Compound	Symmetry	System	Method	Remark	Result
SiO₂ (amorphous, dried, strained and exposed Si, free OH: 1.4/nm²)	-	C atom (bonded to 2 H, N and C) of intact adsorbed BuNH2, coverage 0.69 per nm²	HSE06 ΔSCF on r2SCAN+rVV10 geometries	its lab check passed, but had no case like this; one small patch, and a learned potential made the glass; the surface is metastable, as it has a lower form	BE(C 1s) relative to E_vac of the surface prior to adsorption (single-line experimental calibration) 292.58 eV
gas-phase dissociative electron attachment e⁻ + SiI(OMe)2 → SiI(OMe)⁻ + OCH3	-	-	PBE0-D3(BJ)//ωB97X-D3(BJ)	not checked against measurements	thermodynamic energy threshold E_thr at 0 K 1.96 eV
gas-phase reaction CH3CH2OH → C2H4 + H2O	-	-	CCSD(T)//PBE0-D3(BJ)	the same calculation in ωB97M-V missed its lab check on main-group barriers	enthalpy of activation at 298 K for a single step 274.5 kJ/mol
surface decomposition of CH₃CHCHC* to CH₂CHCHC* + H* on the Si termination of Mo₃Si(110)	-	-	rev-vdW-DF2	not checked against measurements	reaction energy at infinite separation of the adsorbed species 0.50 eV
bare Ru(0001)	-	reaction HfCpCl3 → C5H4Cl3Hf* + H* (by C-H scission; HfCpCl3 = trichloro(cyclopentadienyl)hafnium) at a full inhibitor layer of acetic acid (bound by AcOH → C2H3O2* + ½ H2; 7.6 per nm²), 1.57 nm² cell	rev-vdW-DF2//r2SCAN+rVV10	not checked against measurements; a surface atom is drawn up, over an unknown barrier; from a constrained structure, not a true saddle; the inhibitors move aside, over an unknown barrier	energy of the transition state with respect to the separated reactants 6.27 eV; energy barrier with respect to the adsorbed state 6.64 eV; change in transition-state energy on inhibition, inhibited minus uninhibited, most favourable site on each surface 8.24 eV
non-crystalline In–Ga–Zn oxide with [In]:[Ga]:[Zn] = 1:3:6	-	O atom (bonded to 1 In, 1 Ga and 2 Zn at 1.88 to 2.25 Å), defect-free, quenched sample 2	r²SCAN	such values missed their lab check; a learned potential made the glass	¹⁷O C_Q -2.24 MHz; EFG tensor asymmetry 0.89
MoF₆ on Si-terminated h-MoSi₂(101̄1)	-	-	detailed balance with unit sticking on r2SCAN+rVV10//rev-vdW-DF2	the same calculation in rev-vdW-DF2 missed its lab check on binding energies; the surface itself rearranges	lg(k_des/s⁻¹) at T = 200 °C -12.7; lg(k_des/s⁻¹) at T = 300 °C -7.9; lg(k_des/s⁻¹) at T = 400 °C -4.5
CoF* → Co* + F* step on the (100) surface of CoSi with mixed Co/Si termination	-	-	optB88-vdW//rev-vdW-DF2	the same calculation in rev-vdW-DF2 missed its lab check; the saddle has no imaginary mode on a rigid slab	activation energy from the adsorbed reactant 0.41 eV
non-crystalline In–Ga–Zn oxide with [In]:[Ga]:[Zn] = 2:1:1	-	In atom (bonded to 4 O; to 5 O without the defect; 2.68 Å from the defect) at an O vacancy (charge 0; the missing O was bonded to 4 In; nearest metals In at 1.7 Å, In at 1.9 Å, In at 2.4 Å, In at 2.7 Å and In at 3.6 Å)	r²SCAN	not checked against measurements; a learned potential made the glass; with the core hole its sign may differ	initial-state ΔBE(In 1s) vs. the In mean in the defect-free film 0.30 eV; ΔEB(In 1s, initial state) with respect to the same site in the defect-free cell 0.07 eV
a free-standing (100) film of 2 cation layers cut from rutile (P42/mnm) SnO2	-	bare	one-shot HSE06 on r2SCAN+rVV10 orbitals and geometries	this method missed its lab check; the k-mesh can miss a band edge	average bulk-referenced IP of the two surfaces 9.07 eV
Σ65 (740)[001] symmetric tilt grain boundary in diamond-cubic Si	-	-	r²SCAN	not checked against measurements	grain boundary energy 0.657 J/m²; grain boundary expansion (excess volume per unit area) 0.03 Å
gas-phase reaction Zr(OSiMe3)4 → Zr(OSiMe3)3 + OSiMe3	-	-	r2SCAN-D4//PBE0-D3(BJ)	not checked against measurements	reaction enthalpy for bond cleavage at 298 K 541.6 kJ/mol
monoclinic ZrO2	P21/c	Sb on Zr's site, charge 0, spin 1/2, about C1 symmetry	DD-PBE0 on HSE06 geometries	this charge is never the stable one	total spin-up minus spin-down population of the O atoms 0.61 electrons; total spin-up minus spin-down population of the Sb atoms 0.33 electrons; total spin-up minus spin-down population of the Zr atoms 0.06 electrons
antipolar orthorhombic Pbca HfO₂	-	clamped to the polar phase's (011) plane at -3% biaxial strain, in its own lowest orientation	r2SCAN+rVV10	-	cell volume normalised by the number of cation sites 31.88 Å³; mean in-plane stress (tensile positive) -13.1 GPa
the gas-phase dissociative ionization e⁻ + SrS → Sr⁺ + S + 2 e⁻	-	-	B2GP-PLYP-D3(BJ)//ωB97X-D3(BJ)	not checked against measurements	thermodynamic energy threshold E_thr at 0 K 9.15 eV
low-density amorphous structure of InGaZnO₄ at 5.53 grams per cubic centimetre	-	In atom (bonded to 5 O at 2.05 to 2.27 Å), defect-free, quenched sample 4	r²SCAN	such values missed their lab check, which had only other elements; a learned potential made the glass; the sign means little, as η is near 1	QCC C_Q for In-115 236 MHz; EFG tensor asymmetry 0.98
the gas-phase dissociation SiH(OSiH3)⁺ → SiH⁺ + SiH3O	-	-	ωB97M-V//ωB97X-D3(BJ)	not checked against measurements	reaction energy for dissociation at 0 K 4.66 eV
cubic Au	Fm3̄m, cubic	substitutional Pd dopant	LAK + defect scattering theory	-	Δρ0/c in the dilute limit 0.509 μΩ cm per at.%
anatase TiO₂ supercell of 16 formula units with 1 La and 1 Ta substituting for Ti	-	lowest arrangement found, stress-free, space group C2	r2SCAN+rVV10	not checked against measurements	average length of the bonds to titanium 1.933 Å; ECoN(Ti) 5.6; average length of the bonds to tantalum 1.981 Å; ECoN(Ta) 5.8; average length of the bonds to lanthanum 2.341 Å; ECoN(La) 6
pair of neutral Ca and I atoms in vacuum	-	lowest electronic state found, head-on collision, by centre-of-mass energy	scalar-relativistic MP2	not checked against measurements	distance of closest approach at 1000 eV 0.609 Å; distance of closest approach at 3000 eV 0.4171 Å
L12 Zr₃Al	-	r2SCAN structure	r2SCAN + spin-orbit coupling	-	average Fermi velocity 4.13 ×10⁵ m/s
gas-phase dissociation AcOMe⁻ (in loosely held pieces) → CH3OC(O)CH2⁻ + H	-	parent molecule: methyl acetate	ωB97M-V//ωB97X-D3(BJ)	not checked against measurements; the ion is at best metastable	reaction energy for dissociation at 0 K 2.17 eV
gaseous BCl3(NH3)	-	name: amminetrichloroboron	ωB97X-D3(BJ)	-	ZPVE 1.335 eV; lowest harmonic vibrational frequency 205 cm-1; harmonic wavenumber of the highest-frequency mode 3581 cm-1
cubic Ir	Fm3̄m, cubic	substitutional Fe on the Ir site at the 1/2⟨110⟩ 60° dislocation, Burgers vector 1/2⟨110⟩, line along ⟨110⟩, glide plane (111), one defect per 8.1 Å of line	r2SCAN on PBEsol geometries	this method missed its lab check in other metals	segregation energy to the dislocation, sign chosen so that positive means attraction 0.41 eV